LDA run on Hf2Ge (No. 140), Ir on the Hf site, 1 in 16 (remark: doubtful: it includes the strain energy of another functional's geometry) finished: substitution energy E_sub = 1.13 eV
PET-OMAD-S (machine-learned potential) run on TiV (No. 129), Hf on the Ti site, 1 in 16 finished: substitution energy E_sub = 0.17 eV
HSE06 run on Ta4Nb4AsP7 (No. 8), Hf on the Ta site (site 2 of 4), 1 in 8 finished: substitution energy E_sub = -0.19 eV
HSE06 run on Sc3PtAu2In3 (No. 157), Cd on the Au site, 1 in 6 finished: substitution energy E_sub = 1.27 eV
r2SCAN+D3(BJ)-ATM run on In2Si2O7 (Fd-3m), Ga substituting for Si, 1 in 8 finished: substitution energy E_sub = 4.70 eV
TM run on eulytite (bismuth orthosilicate), Sb on the Bi site, 1 in 8 (remark: doubtful: it includes the strain energy of another functional's geometry) finished: substitution energy E_sub = 0.08 eV
PBEsol run on MgMn2Rh3 (No. 123), Cd on the Mg site, 1 in 4 finished: substitution energy E_sub = 0.62 eV
AM05 run on Ba2BiNbO6 (No. 15), Zr on the Bi site, 1 in 4 (remark: doubtful: it includes the strain energy of another functional's geometry) finished: substitution energy E_sub = -5.23 eV
r²SCAN run on chalcopyrite silver gallium selenide, Te on the Se site, 1 in 16 finished: substitution energy E_sub = 0.51 eV
BEEF-vdW run on Ga8P5As3 (No. 1), S on the As site (site 3 of 3), 1 in 6 (remark: doubtful: it includes the strain energy of another functional's geometry) finished: substitution energy E_sub = 0.25 eV
SevenNet-0 (machine-learned potential) run on MgRu2Ge2 (I4/mmm), Li substituting for Mg, 1 in 5 finished: substitution energy E_sub = 0.26 eV
HSE06 run on D022 titanium trialuminide, Li on the Al site (site 1 of 2), 1 in 27 finished: substitution energy E_sub = 1.33 eV